Computed values

We ran optB88-vdW on the GeIrPtSi(100) surface (Pmn2<sub>1</sub>) (slab thickness = 7.2 Å) (remark: doubtful: it includes the strain energy of another functional's geometry) and found that its surface formation energy is 1.8 J/m2.